First-principles data

tetragonal O₂Zr in P4₂/nmc, tetragonal structure, in tension along [001], other stresses relaxed / r²SCAN (remark: past the first instability in r2SCAN) / lateral strain ε_lat parallel to [100] at 20% axial extension -1.3 % / lateral strain ε_lat parallel to [100] at 22.5% axial extension -1.4 %
the reaction SiH2F2* → SiH2F* + F* on Si-terminated NiSi2(111) / RPBE//rev-vdW-DF2 (remark: not checked against measurements) / reaction energy with each species adsorbed separately -0.45 eV
amorphous SiO2 with 4.1 OH per nm², reaction O-H* + HfCp(OMe)3 → O-Hf(C5H5)(OMe)2* + MeOH (HfCp(OMe)3 = (cyclopentadienyl)trimethoxohafnium), 1.45 nm² cell / ωB97M-V//r²SCAN+rVV10 (remark: r2SCAN+rVV10 missed its lab check on barriers; one patch of a glass that a learned potential made; the slab has a lower form) / surface reaction barrier starting from the adsorbed state 0.37 eV / ΔETS (vs. separated reactants) -1.08 eV
gas-phase reaction GaEt3 + H2O → GaEt2(OH) + C2H6 / r²SCAN-D4//PBE0-D3(BJ) (remark: not checked against measurements; the barrier from the reactants' complex may be much higher) / enthalpy of activation, ΔH‡, at T = 298 K for a single step, with separated reactants as the zero of enthalpy 22.6 kJ/mol
cubic Cu in Fm3̄m, stretched along [111] with all other stress components relaxed to a constant 4 GPa hydrostatic pressure, stress and strain in excess of their hydrostatic values / r²SCAN / volumetric strain at a tensile strain of 1% 0.5 % / volumetric strain at a tensile strain of 2.5% 1.3 % / volumetric strain at a tensile strain of 5% 2.7 % / volumetric strain at a tensile strain of 7.5% 4.3 % / volumetric strain at a tensile strain of 10% 5.9 %
gas-phase dissociative ionization e⁻ + TeCl(SMe) → TeCl⁺ + SMe + 2 e⁻ / PBE0-D3(BJ)//ωB97X-D3(BJ) (remark: not checked against measurements) / thermochemical onset at 0 K 11.08 eV
SrRuO₃/t-PbTiO₃ (P4mm)/SrRuO₃ (001) junction with RuO₂-terminated electrodes at zero bias (short circuit), 17-cation-layer film, PbO termination, biaxial epitaxial strain of -3%, SrRuO₃ (cubic perovskite) strained to the film lattice, abrupt monodomain model / spin-polarized r²SCAN+rVV10 on geometries relaxed without spin (remark: the same calculation in r2SCAN+rVV10 missed its lab check; sensitive to spin; carriers spilled into the film in r2SCAN+rVV10, so barriers and fields reflect a pinned band edge, not the interface; includes any change in the interface's bonding) / n-type Schottky barrier for P away from the electrode relative to P toward it 1.84 eV
Ru (0001), bare, tricarbonyl(trimethylenemethane)ruthenium adsorbed on a full inhibitor layer of hexanethiol (bound by HexSH → C6H13S* + ½ H2; 5.7 per nm²), less one molecule per cell,, 1.57 nm² surface unit cell / rev-vdW-DF2//r²SCAN+rVV10 (remark: not checked against measurements) / molecular adsorption energy, E(surface + molecule) − E(surface) − E(molecule) -0.50 eV
GaN, fluorine-on-nitrogen substitution (F_N), μ_tot(q = +1) = 1 μB, μ_tot(q = 0) = 0 μB / HSE06 (remark: one charge is never the lowest (negative U)) / charge-state transition level (+/0) referenced to the VBM 2.48 eV / charge-state transition level (+/0) under the CBM 0.73 eV
reaction Ta(N(CH3)2)5(g) + 2 SiHCl3(g) → TaSi2(s) + 5 HCN(g) + 1/2 H2(g) + 5 CH4(g) + 6 HCl(g) / rev-vdW-DF2 (remark: this method missed its lab check, putting depositions too far uphill) / ΔE_rxn (electronic) 10.59 eV / thermodynamic driving force as ΔG of reaction at 200 °C, each gas at 1 bar -0.09 eV / thermodynamic driving force as ΔG of reaction at 300 °C, each gas at 1 bar -2.03 eV / thermodynamic driving force as ΔG of reaction at 400 °C, each gas at 1 bar -3.97 eV
gaseous MoPhF5, name: pentafluoro(phenyl)molybdenum / ωB97M-V//ωB97X-D3(BJ) (remark: not checked against measurements) / VIE 9.80 eV / adiabatic IP (cation undergoes rearrangement) 7.89 eV / VEA 3.37 eV / EA_adiab 3.97 eV
ScH(OH)⁻ + H dissociation channel of isolated ScH₂(OH)⁻ / ωB97M-V//ωB97X-D3(BJ) (remark: not checked against measurements) / D(0 K) 3.01 eV
InGaZnO₄ (amorphous, quench rate = 270 K/ps), Ga atom (bonded to 5 O; to 6 O without the defect; 2.25 Å from the defect) at interstitial H (charge -1; as a hydroxyl; nearest metals Ga at 2.2 Å, Ga at 2.3 Å, Ga at 2.6 Å, Zn at 2.7 Å and Ga at 2.8 Å) / r²SCAN (remark: not checked against measurements; a learned potential made the glass; metals trap two of the electrons, and in HSE06 such forms are almost never as stable as charge +1; includes a lasting rearrangement of the glass; without the cell's charged background, about 0.2 eV higher per unit of positive charge; with the core hole its sign may differ) / initial-state gallium 1s core-electron binding energy minus its mean value in the film without defects 0.50 eV / initial-state gallium 1s core-electron binding energy minus that of the same atom without the defect 0.64 eV
rearranged fluorinated wurtzite ZnO(101̄0) with surface F, after 0.7 O/nm² are each replaced by 2 F, removal of one surface atom as ZnF2(g), surface unit cell of 1.34 nm² / HSE06//r²SCAN+rVV10 (remark: not checked against measurements; a rebuilt layer, which a real surface needn't reach; an upper bound) / lowest-energy removal cost among the sites examined, any ligands taken off the surface 2.68 eV
an extra Zn atom in amorphous sp²-bonded BN, charge 0, mean over cells / HSE06 on r²SCAN geometries (remark: not checked against measurements; the glass is a bond-switching model; charge or spin leaves the guest in some cells; an electronic state is unsure; may be too low, as a lower state was found) / ΔE‡ for 10 Å migration from the lowest-energy site 3.32 eV
In-Ga-Zn oxide (amorphous, 2:1:2 metal atomic ratio), O atom (neighbours Zn at 1.94 Å (which has 4 O), Ga at 2.00 Å (5 O), In at 2.24 Å (5 O), In at 2.26 Å (5 O); 2.63 Å from the defect) at interstitial H (charge 0; as H on metal; nearest metals Zn at 1.7 Å, Zn at 1.8 Å, In at 2.9 Å, In at 3.3 Å and In at 3.5 Å) / LAK on r²SCAN geometries (remark: a learned potential made the glass; the structure isn't a minimum in HSE06; this form is never the stable one in HSE06) / oxygen-17 isotropic hyperfine coupling (HFC) -27.3 MHz / smallest-magnitude principal value of the ¹⁷O hyperfine tensor -11.7 MHz / intermediate-magnitude principal value of the ¹⁷O hyperfine tensor -12.2 MHz / largest-magnitude principal value of the ¹⁷O hyperfine tensor -57.9 MHz
adsorbed SiClF₃ on Si-terminated tetragonal WSi₂(112) / detailed balance with unit sticking on r²SCAN+rVV10//rev-vdW-DF2 (remark: the same calculation in rev-vdW-DF2 missed its lab check on binding energies) / log10(k_des/s⁻¹) at 200 °C 12.9 / log10(k_des/s⁻¹) at 300 °C 13.3 / log10(k_des/s⁻¹) at 400 °C 13.5
decomposition CH₂NH₂* → CHNH₂* + H* over Ni-terminated δ-Ni₂Si(100), indexed with b < a < c / r²SCAN+rVV10//rev-vdW-DF2 (remark: the same calculation in rev-vdW-DF2 missed its lab check) / Ea from the adsorbed reactant 0.79 eV
In-Ga-Zn oxide (amorphous, 4:2:3 metal atomic ratio), O atom (bonded to 2 In and 2 Zn; 3.60 Å from the defect) at an O vacancy (charge 0; the missing O was bonded to 1 In, 1 Ga and 1 Zn; nearest metals Ga at 1.5 Å, In at 1.7 Å, Zn at 2.3 Å, In at 3.2 Å and Zn at 3.4 Å) / HSE06 on r²SCAN geometries (remark: such values missed their lab check; a learned potential made the glass) / electric quadrupole coupling constant C_Q of the O-17 nucleus 2.65 MHz
rutile O₂Sn in P4₂/mnm, indium-on-tin substitution (In_Sn), lowest-energy configuration for each charge state / DD-r²SCAN (remark: not checked against measurements) / min eig(Pij), elastic dipole tensor, q = -1, EF − E_VBM = 0 (positive for expansion) 4.6 eV / intermediate principal value of the force dipole tensor (elastic dipole, positive for dilation of the crystal) in the -1 charge state, EF at the valence band top 7.5 eV / highest principal component of the elastic dipole tensor, P_max (charge state -1, Fermi level at the valence band maximum, positive for expansion of the host) 8.6 eV
post-reaction complex for the gas-phase ligand metathesis MoOF₄ + Al(CH₃)₃ → MoO(CH₃)F₃ + Al(CH₃)₂F, S = 0 / r²SCAN-D4//ωB97X-D3(BJ) (ωB97X-V for some structures) (remark: not checked against measurements) / 298 K enthalpy referenced to the isolated reactants -176.7 kJ/mol
Si-doped tetragonal Hf₀.₅Zr₀.₅O₂ (P42/nmc) with 6.25% of the cation sites substituted, epitaxially strained to the (001) plane of the polar phase at -3% biaxial strain, in its own lowest-energy orientation, single Hf₁₅Zr₁₅Si₂O₆₄ SQS / r²SCAN+rVV10 (remark: the tetragonal cell is distorted, and is tetragonal only on average) / volume per cation 32.86 Å³ / average in-plane stress (positive = tensile, negative = compressive) -6.1 GPa
m-HfO₂(001), clean surface, etch step (*F)3(*O)2(*OH)HfF → the surface without it + HfF4(g) (HfF4 leaving; once the site has reacted with 4 HF), surface unit cell of 1.06 nm² / r²SCAN+rVV10 (remark: not checked against measurements; it's only for a move to another site; the saddle may be that of another motion; the surface is metastable, as it has a lower form) / activation energy Ea 1.96 eV / reverse barrier from the adsorbed products 0.96 eV / overall activation energy with desorption included, taken as the largest climb from any state to a later one 3.83 eV
gas-phase dissociative ionization e⁻ + Cu(acac)(C2H4) → Cu(C2H4)⁺ + acac + 2 e⁻, acac: acetylacetonato / PBE0-D3(BJ)//ωB97X-D3(BJ) (remark: not checked against measurements) / thermochemical onset at 0 K 10.59 eV